Calculated properties

Cs2O6IBr (space group Cm, monoclinic) was studied in GW (G₀W₀@PBE), where its theoretical minimum direct energy gap equals 5.199 eV.